Simulation summary

Task: estimate the HSE06 + spin-orbit coupling result for free holes in SnTiCa2Si2O10 (space group P-1, no. 2).
Answer: Seebeck coefficient at 300 K and a carrier concentration of 1e+18 cm⁻³ 743 μV/K, Seebeck coefficient at 300 K and a carrier concentration of 1e+19 cm⁻³ 545 μV/K, Seebeck coefficient at 300 K and a carrier concentration of 1e+20 cm⁻³ 348 μV/K and Seebeck coefficient at 300 K and a carrier concentration of 1e+21 cm⁻³ 157 μV/K

Task: estimate the HSE06 + spin-orbit coupling result for free holes in SnGa4S7 (space group Pc, no. 7).
Answer: Seebeck coefficient at 300 K and a carrier concentration of 1e+18 cm⁻³ 564 μV/K, Seebeck coefficient at 300 K and a carrier concentration of 1e+19 cm⁻³ 367 μV/K, Seebeck coefficient at 300 K and a carrier concentration of 1e+20 cm⁻³ 182 μV/K and Seebeck coefficient at 300 K and a carrier concentration of 1e+21 cm⁻³ 64 μV/K

Task: estimate the r2SCAN + spin-orbit coupling result for holes in In2Te5(I) (space group Cc) (remark: The undoped crystal's own electrons and holes change the coefficient by 10 μV/K or more up to 10¹⁸ per cm³ at 900 K, and the second set's often at heavier doping and lower temperature too. Those values hang on the gap, and on giving electrons and holes the same relaxation time. r2SCAN usually makes a gap too narrow. HSE06 gives these bands a gap of 1.22 eV).
Answer: Seebeck coefficient at 300 K and a carrier concentration of 1e+18 cm⁻³ 574 μV/K, Seebeck coefficient at 300 K and a carrier concentration of 1e+19 cm⁻³ 377 μV/K, Seebeck coefficient at 300 K and a carrier concentration of 1e+20 cm⁻³ 192 μV/K and Seebeck coefficient at 300 K and a carrier concentration of 1e+21 cm⁻³ 45 μV/K

Task: estimate the r2SCAN + spin-orbit coupling result for n-type carriers in CrTa2B2 (space group P4/mbm, no. 127) (remark: The undoped crystal's own electrons and holes change the coefficient by 10 μV/K or more up to 10²¹ per cm³ at 300 K, up to 10²¹ at 600 K and up to 10²¹ at 900 K, and the second set's often at heavier doping and lower temperature too. Those values, of which some even have their sign reversed, hang on the overlap, and on giving electrons and holes the same relaxation time. r2SCAN can close a real gap).
Answer: Seebeck coefficient at 300 K and a carrier concentration of 1e+18 cm⁻³ 5 μV/K, Seebeck coefficient at 300 K and a carrier concentration of 1e+19 cm⁻³ 5 μV/K, Seebeck coefficient at 300 K and a carrier concentration of 1e+20 cm⁻³ 4 μV/K and Seebeck coefficient at 300 K and a carrier concentration of 1e+21 cm⁻³ -7 μV/K